D03 Fe₃Si, Cr substituting for Si, on 1 of 8 sublattice sites
functional: DFT (PBEsol)
remark: doubtful
substitution energy: 1.70 eV

cubic Cr₂₃C₆ (No. 225), Ge substituting for Cr (12-fold site), on 1 of 23 sublattice sites
functional: DFT (LDA)
substitution energy: -0.85 eV

orthorhombic Rb₂MnSe₂ (No. 72), K substituting for Rb, on 1 of 12 sublattice sites
functional: MACE-MPA-0 (machine-learned potential)
remark: not the ground state
substitution energy: -0.01 eV

monoclinic Y₃Ir₂Ga₉ (No. 12), Si substituting for Ga (8-fold site), on 1 of 18 sublattice sites
functional: hybrid DFT (HSE06)
substitution energy: 0.36 eV

tetragonal Ta₄N₅ (No. 87), Sb substituting for Ta, on 1 of 16 sublattice sites
functional: r2SCAN+SOC
remark: doubtful: it includes the strain energy of another functional's geometry
substitution energy: 6.72 eV

hexagonal Cu₁₀Sn₃ (No. 176), Ga substituting for Sn, on 1 of 6 sublattice sites
functional: DFT (PBEsol)
remark: doubtful
substitution energy: -0.32 eV

tetragonal Rb₂Cu₂TiS₄ (No. 132), Zr substituting for Ti, on 1 of 4 sublattice sites
functional: r2SCAN+rVV10
substitution energy: 0.10 eV

Hf3SnO8 (P2), Ta substituting for Hf (site 1 of 3), 1 in 6
functional: DFT (PBEsol)
substitution energy: 2.69 eV

C11b Cr₂Al (No. 139), Ni substituting for Cr, on 1 of 18 sublattice sites
functional: optB88-vdW
remark: doubtful: it includes the strain energy of another functional's geometry
substitution energy: -0.35 eV

Hf3ZrN2 (P-3m1), W substituting for Zr, 1 in 6
functional: DFT (PBEsol)
substitution energy: 1.54 eV

cubic SrCu₇O₁₂ (No. 204), Ni substituting for Cu (4-fold site), on 1 of 14 sublattice sites
functional: r2SCAN+rVV10
remark: doubtful: it includes the strain energy of another functional's geometry
substitution energy: -0.73 eV

TiS₂I₂, Cl substituting for S (site 1 of 2) in a sheet, on 1 of 12 sublattice sites
functional: DFT (PBEsol)
substitution energy: 0.40 eV

rhombohedral InSbSe₂ (No. 166), As substituting for Se, on 1 of 14 sublattice sites
functional: hybrid DFT (HSE06)
remark: doubtful: it includes the strain energy of another functional's geometry
substitution energy: 0.60 eV

trigonal HfTi₃As₂P₂ (No. 156), C substituting for P (next to 6 Ti), on 1 of 8 sublattice sites
functional: PET-OMAD-S (machine-learned potential)
substitution energy: 1.23 eV

orthorhombic Ti₄C₃O (No. 65), B substituting for C (site 2 of 2), on 1 of 12 sublattice sites
functional: OFR2
remark: doubtful: it includes the strain energy of another functional's geometry
substitution energy: 0.95 eV

monoclinic Sc₇AlN₈ (No. 10), C substituting for N (site 3 of 4), on 1 of 16 sublattice sites
functional: DFT (r2SCAN)
substitution energy: 4.20 eV

monoclinic Sn₅Ge₇ (No. 3), In substituting for Ge (site 4 of 4), on 1 of 14 sublattice sites
functional: vdW-DF-cx
remark: doubtful: it includes the strain energy of another functional's geometry
substitution energy: 0.37 eV

Rh7Sn (Fm-3m), Si substituting for Sn, 1 in 4
functional: DFT (r2SCAN)
substitution energy: -0.70 eV

LaTiO3 (R-3c), N substituting for O, 1 in 18
functional: SevenNet-l3i5 (machine-learned potential)
substitution energy: 2.23 eV

monoclinic Cu₂In₂Sb (No. 12), Pt substituting for Cu, on 1 of 12 sublattice sites
functional: DFT (LDA)
remark: doubtful: it includes the strain energy of another functional's geometry
substitution energy: -1.00 eV

Ti3Ga5 (Pmmm), Ta substituting for Ti (next to 8 Ga and 4 Ti), 1 in 12
functional: PET-OMat-S (machine-learned potential)
substitution energy: 0.67 eV

triclinic CaCuW₂O₈ (No. 2), P substituting for O (site 4 of 4), on 1 of 32 sublattice sites
functional: DFT (PBEsol)
substitution energy: 4.68 eV

RhAlCl₆, Pt substituting for Rh in a sheet, on 1 of 4 sublattice sites
functional: DFT (r2SCAN)
substitution energy: 1.48 eV

tetragonal LaIr₂B₂N (No. 139), Pb substituting for Ir, on 1 of 10 sublattice sites
functional: DFT (r2SCAN)
substitution energy: 4.48 eV